DFT results

At the r²SCAN+rVV10 level, an inhibitor layer of 2,2,6,6-tetramethyl-3,5-heptanedione (enol) (bound by Hthd + OH* → C11H19O2* + H2O) on non-crystalline SiO2 with 4.1 surface OH groups per square nanometer (0.7 molecules per nm² in a 1.45 nm² surface cell) (remark: one patch of a glass that a learned potential made; the slab has a lower form) shows a mean length of the O-Si bonds to the surface of 1.83 Å, a mean Bader charge of a molecule's largest adsorbed fragment of -0.80 e and a change in the cell's dipole moment from the uninhibited surface (positive if its positive end points outward) of 0.90 e Å.